With SevenNet-l3i5 (machine-learned potential), we obtain for ordered Hf$_{0.4}$Zr$_{0.6}$Se$_{2}$ (C2/m, No. 12) (remark: doubtful: it relaxed to a cell whose proportions differ from the given one's by over 8%) a V/N of 23 Å³ per atom.

Calculations on ordered Sc$_{0.5}$In$_{0.5}$N (P4/mmm, No. 123) (-3% [110] uniaxial strain) with PW91 yield a V/N of 12 Å³ per atom.

With PBE, we obtain for KLaO$_{4}$Ru (I4mm, No. 107) (+3% isotropic strain within the (001) plane) a V/N of 15 Å³ per atom.

With PBE, we obtain for InScSe$_{3}$ (Cm, No. 8) a V/N of 26 Å³ per atom.

Calculations on ordered Hf$_{0.25}$Zr$_{0.25}$Ti$_{0.5}$O$_{2}$ (Pm, No. 6) with MACE-MPA-0 (machine-learned potential) yield a V/N of 19 Å³ per atom.

Calculations on BaO$_{6}$PbTi$_{2}$ (Fm-3m, No. 225) (P = 4 GPa) with PET-MAD-S 1.6 (machine-learned potential) yield a V/N of 12 Å³ per atom.

Calculations on Fe$_{2}$Mn (C2/m, No. 12) (-0.8% isotropic strain within the (010) plane) with PBEsol yield a V/N of 10 Å³ per atom.

Calculations on Ag3Al (Pmmn) with EAM (force field) yield a V/N of 17 Å³ per atom.

Calculations on BiCuTe$_{2}$ (R3m, No. 160) (P = 4 GPa) with WC yield a V/N of 25 Å³ per atom.

With PBEsol, we obtain for ordered PtIn$_{1.5}$Al$_{0.5}$ (Cmmm, No. 65) (-4.5% isotropic strain within the (001) plane) a V/N of 20 Å³ per atom.

With PET-OMAD-S (machine-learned potential), we obtain for Ba$_{2}$LaO$_{6}$Ta (R-3, No. 148) (+1.5% isotropic strain within the (0001) plane) a V/N of 16 Å³ per atom.

Calculations on AlIn$_{3}$N$_{6}$Sc$_{2}$ (Cm, No. 8) (-2.4% isotropic strain within the (001) plane) with PBE yield a V/N of 12 Å³ per atom.

With revPBE, we obtain for HINaRb (P4mm, No. 99) a V/N of 38 Å³ per atom.

Calculations on Ba$_{2}$F$_{9}$GaNi (P2$_{1}$, No. 4) with PBE+U yield a V/N of 15 Å³ per atom.

With PBE+U, we obtain for BMn$_{2}$O$_{4}$ (P2$_{1}$/c, No. 14) a V/N of 11 Å³ per atom.

With PET-OMat-S+D3(BJ) (machine-learned potential), we obtain for CaO$_{4}$Zn$_{3}$ (I-42m, No. 121) (+0.5% [100] uniaxial strain) a V/N of 13 Å³ per atom.